{"compound": "HfO2/SiO2 on Si0.75Ge0.25(001) strained to Si", "system": "O vacancy with added H and OH (charge 0; 0.2 Å into the amorphous SiO2 from the Si0.75Ge0.25/SiO2 interface at the channel's upper face; nearest its centre are O at 1.0 Å, H at 1.2 Å and Si at 1.5 Å) in a stack", "method": "PBEsol on HSE06 geometries", "remark": "atoms' shifts narrowly missed their lab check; one small model of the interface; the alloy is an ordered stand-in", "O 1s ΔBE due to the defect (initial state, single atom, r = 3.5 Å from the defect centre) [eV]": 0.16, "O 1s ΔBE due to the defect (initial state, single atom, r = 3.6 Å from the defect centre) [eV]": 0.02, "Si 2p ΔBE due to the defect (initial state, single atom, r = 3.9 Å from the defect centre) [eV]": 0.04, "Si 2p ΔBE due to the defect (initial state, single atom, r = 4.0 Å from the defect centre) [eV]": 0.03, "initial-state O 1s core-electron binding energy shift (ΔCEBE) induced by the defect on one atom lying 4.3 Å from its centre, the lower in value of 2 classes at that radius [eV]": 0.04, "initial-state O 1s BE shift due to the defect for the atom with the higher of 2 distinct values 4.3 Å from its center [eV]": 0.13}
{"compound": "a-SiO2 with 4.1 surface OH sites per nm²", "system": "gain peak (mostly the antisymmetric C-H stretch of CH3 bonded to O) in the infrared difference spectrum (after less before, reacting groups only, field normal to the surface, 20 cm-1 line width) of the step O-H* + O-Hf(OMe)3* → (O)2Hf(OMe)2* + MeOH (earlier: Hf(OMe)4 monomer binds at O-H and loses OMe as MeOH), 1.5 nm² cell", "method": "r²SCAN+rVV10", "remark": "not checked against measurements; one small patch, and a learned potential made the glass; the product may have lower forms", "increase in infrared intensity per cell (equivalent single line of the same height) [km/mol]": 9.6}
{"compound": "V_O–F complex near the Al2SiO5/GaN(0001) interface", "system": "0.8 Å into the amorphous Al2SiO5 from interface 1, the Ga face, (0001), of GaN against Al2SiO5", "method": "r2SCAN meta-GGA", "remark": "one site in one model; a lower structure may be missing; not checked against measurements", "ΔE(passivation) with F2 molecules as the source or sink of atoms, for εF at midgap in GaN (negative values exothermic) [eV]": -4.81, "passivation energy ΔE_pass with HF as precursor and 1/2 H2 as by-product (negative = exothermic), EF at midgap of GaN [eV]": -1.99}
{"compound": "2×2 In adatom structure of clean InN(0001)", "system": "neutral S atom on N's site, 1.30 nm² cell", "method": "r²SCAN+rVV10", "remark": "the polar slab has an unscreened field", "QTAIM charge of the S atom in the second atomic layer [e]": -1.10, "S Bader charge (4th atomic layer) [e]": -1.08, "sixth-layer S Bader charge [e]": -1.06}
{"compound": "w-AlN:Y with Y at 25% of cation sites, filling adjacent (0001) cation layers successively", "system": "stress-free, Al36Y12N48 cell, uniform polarization reversal through the layered hexagonal structure", "method": "r²SCAN+rVV10", "remark": "this method missed its lab check; real films switch at far lower fields", "ideal coercive field from the steepest point of the switching energy profile, forward [MV/cm]": 37.1, "intrinsic Ec from the steepest slope of the path (backward) [MV/cm]": 37.2}
{"compound": "NH2/Ir(211) with 1.6 EtCp nm⁻² preadsorbed", "system": "1.82 nm² cell", "method": "rev-vdW-DF2", "nearest surface Ir distance from adsorbate N [Å]": 2.08, "N-H bond length of the adsorbed species [Å]": 1.02}
{"compound": "(111) face of bare platinum", "system": "ordered monolayer of the phosphonic acid C8H19O3P (R-PO(OH)2 → RPO3* + H2, R = octyl)", "method": "r²SCAN+rVV10 on rev-vdW-DF2 geometries", "remark": "this kind of calculation missed its lab check", "coverage Γ of lowest E per molecule (tested at 3.75, 4.28 and 5) [molecules/nm²]": 4.28}
{"compound": "an extra Co atom in amorphous Na2Si2O5", "system": "charge 0, mean over cells", "method": "r2SCAN meta-GGA", "remark": "not checked against measurements; a learned potential made the glass; an electronic state is unsure; a lower path may be missing", "migration barrier over 10 Å from the lowest-energy site [eV]": 1.86}
{"compound": "a-InZnO (In:Zn = 1:3)", "system": "O atom (bonded to 2 In and 2 Zn; 2.92 Å from the defect) at an O vacancy holding one H (charge +1; as H on metal; the missing O was bonded to 4 Zn; nearest metals Zn at 1.9 Å, Zn at 2.0 Å, Zn at 2.0 Å, Zn at 3.0 Å and Zn at 3.5 Å)", "method": "HSE06 on r²SCAN geometries", "remark": "such values missed their lab check; a learned potential made the glass; the sign means little, as η is near 1", "electric quadrupole coupling constant C_Q of the O-17 nucleus [MHz]": 2.37}
{"compound": "an O vacancy near the interface of orthorhombic Hf0.5Zr0.5O2(100) on amorphous Al2O3", "system": "3.9 Å into the amorphous Al2O3 from interface 2, at a site bonded to 3 Al, Fermi level at the VBM of orthorhombic Hf0.5Zr0.5O2, against O2 molecules", "method": "r2SCAN meta-GGA", "remark": "one site in one model; not converged with the cell's size; not checked against measurements", "defect formation energy in charge state 0 [eV]": 6.70}
{"compound": "ZrSiO4 (zirconium silicate)", "space_group": "I4_1/amd", "system": "vacancy on the Zr sublattice (VZr), net spin 1 μB at charge -3 and 0 μB at charge -4", "method": "r2SCAN meta-GGA", "remark": "one charge is never the lowest (negative U); the carrier changes its orbital on the way; such barriers missed their lab check, and real ones can be far lower", "Marcus-theory energy barrier to hole capture, initial charge -4 [eV]": 0.10}
{"compound": "decomposition of Ni(CH2CHCH2)2* to Ni(CH2CHCH2)* + CH2CHCH2* on C2H5-covered Al/Ni-terminated NiAl(110) at 5.3 C2H5/nm²", "system": "0.94 nm² cell", "method": "harmonic transition-state theory on r²SCAN+rVV10//rev-vdW-DF2", "remark": "the same calculation in rev-vdW-DF2 missed its lab check on clean surfaces' barriers; the layer has a lower arrangement that the search missed; the layer rearranges into a higher form than its reference, and a lower one may exist; may be too fast, as any rise to the separated fragments isn't counted", "log10 k_fwd (s⁻¹) at 200 °C": -5.8, "log10 k_fwd (s⁻¹) at 300 °C": -2.7, "log10 k_fwd (s⁻¹) at 400 °C": -0.5, "log10 of the reactive sticking coefficient at 300 °C, neglecting site blocking by the layer": -14.1}
{"compound": "beta-silicon nitride", "system": "C–Ge complex (CSi–GeSi), net spin 1 μB at charge +1 and 0 μB at charge 0, in a metastable form at charge 0", "method": "DD-r²SCAN", "generalised configuration coordinate offset ΔQ between the +1 and 0 charge states [amu^½ Å]": 4.01, "largest single-atom relaxation between charge states +1 and 0 [Å]": 0.69}
{"compound": "gaseous PtOF", "system": "name: fluorooxoplatinum", "method": "binary-encounter-Bethe (BEB) theory on Hartree-Fock orbitals with an ωB97M-V threshold", "remark": "not checked against measurements; its ionization threshold is unsure; a ground state's spin is unsure", "electron-impact total ionization cross section (TICS) at 12 eV [Å²]": 0.0451, "electron-impact total ionization cross section (TICS) at 15 eV [Å²]": 0.564}
{"compound": "hydroxylated monoclinic HfO2(-111) surface (2.3 terminal OH/nm², 2.3 bridging OH/nm²)", "system": "surface Hf atom (bonded to 6 O, and to O of the adsorbate; 1.9 Å below the adsorbate-free surface's top heavy atom; one of 2 alike) beside intact adsorbed 2,2,6,6-tetramethyl-3,5-heptanedione (enol), coverage 0.57 per nm²", "method": "PBEsol ΔSCF on r²SCAN+rVV10 geometries", "remark": "its lab check passed, but had no case like this; at best metastable, as a reacted form is lower; less sure for a transition metal in a compound", "Hf 4f7/2 binding energy shift relative to the substrate peak [eV]": 0.15}
{"compound": "magnesium aluminate spinel", "system": "P-on-Al substitution (PAl)", "method": "r2SCAN meta-GGA", "Bader charge on P for defect charge state q = +2 [e]": 3.73, "Bader charge on P for defect charge state q = 0 [e]": 2.11}
{"compound": "HfSiO4 (hafnium silicate)", "space_group": "I4_1/amd", "system": "Al–H complex (Al_Si–H_i), charge +1, spin 1/2, about C1 symmetry, nucleus: H with 1 O at 0.98 Å and 1 Hf at 2.51 Å, part of the defect, 2.52 Å from the atom with the most spin", "method": "r²SCAN on HSE06 geometries", "¹H isotropic hyperfine coupling constant [MHz]": 0.73, "¹H dipolar hyperfine coupling T (A∥ = a_iso + 2T) [MHz]": 2.93, "spin density integrated over the atom's Voronoi cell [electrons]": 0.000}
{"compound": "bare Pd(111)", "system": "F atom (in F5W; bonded to W; F-W 1.87 Å) of the adsorbed product of the step WF6 → WF5* + F*, coverage 0.95 per nm²", "method": "PBEsol ΔSCF on r²SCAN+rVV10 geometries", "remark": "not checked against measurements; the product may have lower forms; a charge-transfer final state, so the main line may lie higher", "F 1s binding energy shift relative to F bonded to W in gas-phase WF6 (work function of the adsorbate-free surface added) [eV]": -4.58}
{"compound": "amorphous InGaZnO_x (In/Ga/Zn molar ratio 3/1/2)", "system": "In atom (bonded to 6 O; to 5 O without the defect; 2.70 Å from the defect) at interstitial H (charge -1; as a hydroxyl; nearest metals Ga at 2.6 Å, In at 2.7 Å, In at 2.7 Å, Zn at 2.8 Å and Zn at 2.8 Å)", "method": "r2SCAN meta-GGA", "remark": "such values missed their lab check, which had only other elements; a learned potential made the glass; metals trap two of the electrons, and in HSE06 such forms are almost never as stable as charge +1; includes a lasting rearrangement of the glass", "¹¹⁵In quadrupolar coupling constant C_Q [MHz]": -159, "η (EFG)": 0.73}
{"compound": "hydroxylated β-Ga2O3(010) (5.8 terminal OH/nm², 5.8 bridging OH/nm²)", "system": "surface O atom (bonded to H and Ga, and to Al of the adsorbate; 0.1 Å below the adsorbate-free surface's top heavy atom; one of 2 alike) beside the adsorbed product of the step O-H* + AlCl3 → O-AlCl2* + HCl, coverage 0.73 per nm²", "method": "PBEsol ΔSCF on r²SCAN+rVV10 geometries", "remark": "its lab check passed, but had no case like this; the product may have lower forms", "binding energy Eb of the oxygen 1s level with respect to the vacuum level of the surface without adsorbates (calibrated to one measured line) [eV]": 537.56, "O 1s binding energy shift relative to the substrate peak [eV]": 1.79}
{"compound": "Hf0.5Zr0.5O2 (polar orthorhombic, No. 29) doped with Sc and Mo on 12.5% and 6.25% of the cation sites respectively", "system": "stress-free, one quasi-random Hf13Zr13Sc4Mo2O64 cell, uniform polarization reversal with oxygen crossing the cation planes, through Pbcm", "method": "DFT (PBEsol)", "remark": "the same calculation in r2SCAN+rVV10 missed its lab check; real films switch at far lower fields", "ideal coercive field from the steepest point of the switching energy profile, forward [MV/cm]": 17.1, "intrinsic Ec from the steepest slope of the path (backward) [MV/cm]": 16.6}
{"compound": "monoclinic As2Se3", "space_group": "P21/c", "system": "Pt on As's site, on the 4e site with 3 Se neighbours at a mean 2.42 Å", "method": "r²SCAN+rVV10 with HSE06 band edges", "remark": "spin-orbit coupling matters here, and is left out; less sure for a partly filled d or f shell", "(+/0) defect level above the top of the valence band [eV]": 0.54, "(+/0) defect level below the bottom of the conduction band [eV]": 1.46, "(0/−) defect level above the top of the valence band [eV]": 1.24, "(0/−) defect level below the bottom of the conduction band [eV]": 0.76, "(−/3−) defect level above the top of the valence band [eV]": 1.54, "(−/3−) defect level below the bottom of the conduction band [eV]": 0.45}
{"compound": "SiMe3(NMe2) adsorbed on fluorinated anatase TiO2(001), with 4.7 terminal F per nm²", "system": "coverage 0.78 per nm², intact", "method": "ωB97M-V//r²SCAN+rVV10", "remark": "not checked against measurements; the real surface's reconstruction is left out", "adsorbate binding energy Eb (more negative = stronger binding) [eV]": -1.39}
{"compound": "cluster of 5 Bi atoms on the bare ZrN(100) surface", "system": "lowest form found, unreacted with the surface", "method": "DFT (PBEsol)", "remark": "the same calculation in r2SCAN+rVV10 missed its lab check; the program warned about an electronic state", "energy per atom to break the cluster up completely into isolated adatoms on the surface [eV]": 0.00, "ΔE for detaching one adatom to infinite separation on the surface [eV]": 0.03, "Eb/n relative to isolated gas-phase atoms (positive = bound) [eV]": 3.09, "E_3 + E_2 − EN (adsorbed clusters, N the total number of atoms) [eV]": 0.67}